Computed values

Formula, System, Functional, Remark, Result
gas-phase reaction cyclo[CH(SiCl3)CHCHCHCH] → cyclo[C(SiCl3)CHCHCHCH] + H, -, rev-vdW-DF2//PBE0-D3(BJ), not checked against measurements, enthalpy of reaction at 298 K 344.5 kJ mol⁻¹
amorphous Si3N4 with 4.3 F and 4.3 NH per nm², "full inhibitor layer of butanethiol (bound by BuSH → C4H9S* + H*, opening a bond of the surface), 1.16 nm² cell, 1.7 molecules per nm²", optB88-vdW//r2SCAN+rVV10, r2SCAN+rVV10 missed its lab check on layers' densities and losses; one patch of a glass that a learned potential made; sensitive to the site; the slab has a lower form; this layer may not form, mean reaction energy per molecule -1.40 eV; reaction energy of putting back the most weakly held molecule -1.18 eV